1. monoclinic gadolinium disilicate (C2/m), neutral O vacancy (site 3 of 3), 33-atom supercell: r2SCAN net spin moment of the cell 42 μB, largest spin moment on one atom 6.756 μB
2. NaAgMnTe2 (P3m1), S substituting for Te (next to 1 Ag and 3 Mn), 1 in 12: TASK (remark: not the ground state) net spin moment of the cell 30 μB, largest spin moment on one atom 4.547 μB
3. rhombohedral La3YO6 (R-3), Pb at the Y position (site 1 of 2), substituted fraction x = 1/4: SCAN+rVV10 net spin moment of the cell 1 μB, largest spin moment on one atom 0.269 μB
4. trigonal ordered Hf0.5Zr0.5S1.25Se0.75 (P3m1), As at the S position (site 5 of 5), substituted fraction x = 1/15: r2SCAN+D3(BJ)-ATM net spin moment of the cell 1 μB, largest spin moment on one atom 0.396 μB
5. Ni3In (P63/mmc), Pb substituting for In, 1 in 6: HSE06 (remark: doubtful) net spin moment of the cell 11.37 μB
6. Lu2SiO5 (P21/c), Ga substituting for Si, 1 in 4: PBEsol net spin moment of the cell 0.939 μB, largest spin moment on one atom 0.169 μB
7. hexagonal RbTe (P-62m), neutral Rb vacancy (site 1 of 2), 36-atom supercell: r2SCAN (remark: doubtful: the moment doesn't fit the electron count, so bands are partly filled on this k-mesh) net spin moment of the cell 0.541 μB, largest spin moment on one atom 0.060 μB
8. monoclinic Rb2CaThSe4 (P2/m), neutral native Th interstitial, 32-atom supercell: TASK net spin moment of the cell 2 μB, largest spin moment on one atom 0.356 μB
9. hexagonal Zr2MoB6 (P6/mmm), Ti at the Zr position, substituted fraction x = 1/12: r2SCAN (remark: doubtful: the cells may be in different spin or electronic states, so their differences needn't come from the stated change) net spin moment of the cell 0.002 μB
10. orthorhombic Ag3NbSe2Te2 (Cmm2), neutral native Nb interstitial, 32-atom supercell: PBEsol net spin moment of the cell 1 μB, largest spin moment on one atom 0.431 μB
11. rhombohedral ordered AlP0.2As0.4Sb0.4 (R3m), neutral Cu interstitial, 40-atom supercell: r2SCAN (remark: doubtful: the moment doesn't fit the electron count, so bands are partly filled on this k-mesh) net spin moment of the cell 0.556 μB, largest spin moment on one atom 0.060 μB
12. RbKAlF5 (Pmmm), neutral K vacancy, 32-atom cell: LDA net spin moment of the cell 1 μB, largest spin moment on one atom 0.069 μB
13. TaSe2H (R3m), neutral Ta vacancy, 28-atom cell: PBEsol+SOC (remark: doubtful) net spin moment of the cell 0.070 μB, largest spin moment on one atom 0.128 μB, largest orbital moment on one atom, in size 0.003 μB
14. RhSi3As2 (P1), Fe substituting for Rh (site 2 of 2), 1 in 6: r2SCAN+rVV10 net spin moment of the cell 1 μB, largest spin moment on one atom 1.304 μB
15. ordered BiSbS1.5Se1.5, neutral S antisite on the Bi site (3-fold site) in a sheet, 30-atom supercell: r2SCAN net spin moment of the cell 1 μB, largest spin moment on one atom 0.243 μB
16. orthorhombic CsLiFeS2 (Cmme), As at the S position, substituted fraction x = 1/12: HSE06 net spin moment of the cell 25 μB, largest spin moment on one atom 3.681 μB
17. monoclinic diarsenic triselenide (C2/m), Ti at the As position (3-fold site), substituted fraction x = 1/12: BEEF-vdW (remark: doubtful) net spin moment of the cell 0.499 μB, largest spin moment on one atom 0.243 μB
18. monoclinic MgZnSnO4 (Cm), neutral Sn vacancy (4-fold site), 28-atom supercell: r2SCAN50 net spin moment of the cell 4 μB, largest spin moment on one atom 0.857 μB
19. tetradymite (Bi2Te2S) (R-3m), Er substituting for Bi, 1 in 14: r2SCAN+D3(BJ) net spin moment of the cell 3 μB, largest spin moment on one atom 2.931 μB
20. orthorhombic Ba2TiSnO6 (Pmm2), As at the O position (site 1 of 5), substituted fraction x = 1/24: PBEsol net spin moment of the cell 1 μB, largest spin moment on one atom 0.365 μB
21. monoclinic Y4AlSiNO8 (P21/c), S at the N position, substituted fraction x = 1/4: mBJ net spin moment of the cell 1 μB, largest spin moment on one atom 0.127 μB
22. trigonal ordered WSe0.75Te1.25 (P3m1), Sb at the Te position (site 3 of 5), substituted fraction x = 1/15: r2SCAN (remark: doubtful) net spin moment of the cell 0.495 μB, largest spin moment on one atom 0.095 μB
23. trigonal MgCd2SSe2 (P3m1), Bi at the Se position (next to 3 Cd and 3 Mg), substituted fraction x = 1/18: PBEsol (remark: doubtful: the moment doesn't fit the electron count, so bands are partly filled on this k-mesh) net spin moment of the cell 0.778 μB, largest spin moment on one atom 0.174 μB
24. B-V2O5 (C2/c), Ni substituting for V, 1 in 8: r2SCAN (remark: doubtful: the cell isn't fully relaxed) net spin moment of the cell 1 μB, largest spin moment on one atom 0.802 μB
25. triclinic SrPbTi2O6 (P-1), neutral Ti vacancy (site 1 of 2), 40-atom supercell: N12 (remark: doubtful: the moment doesn't fit the electron count, so bands are partly filled on this k-mesh) net spin moment of the cell 1.003 μB, largest spin moment on one atom 0.741 μB
26. Ga5Al2As4Sb3 (P1), neutral Sb-on-Ga antisite (site 5 of 5), 42-atom cell: PBEsol (remark: doubtful) net spin moment of the cell 0.311 μB, largest spin moment on one atom 0.039 μB
27. h-yttrium indate, Gd at the Y position (site 2 of 2), substituted fraction x = 1/6: r2SCAN net spin moment of the cell 7 μB, largest spin moment on one atom 6.930 μB
28. tetragonal ordered CdSn0.5Si0.5As2 (I-4), Ta at the Sn position, substituted fraction x = 1/4: PBEsol+SOC net spin moment of the cell 0.923 μB, largest spin moment on one atom 0.500 μB, largest orbital moment on one atom, in size 0.117 μB
29. triclinic AgC2N2H4S (P-1), neutral H vacancy (site 1 of 4), 60-atom supercell: r2SCAN net spin moment of the cell 1 μB, largest spin moment on one atom 0.221 μB
30. triclinic K2Cu3Se4O12 (P-1), neutral Se vacancy (site 1 of 2), 42-atom supercell: EV93 net spin moment of the cell 5.992 μB, largest spin moment on one atom 0.648 μB
31. tetragonal BaTiN2 (P4/nmm), neutral Ti vacancy, 32-atom supercell: optB88-vdW (remark: doubtful: the moment doesn't fit the electron count, so bands are partly filled on this k-mesh) net spin moment of the cell 0.667 μB, largest spin moment on one atom 0.638 μB
32. Ga2Al3N5 (C2/m), C substituting for N (site 2 of 3), 1 in 20: r2SCAN net spin moment of the cell 1 μB, largest spin moment on one atom 0.273 μB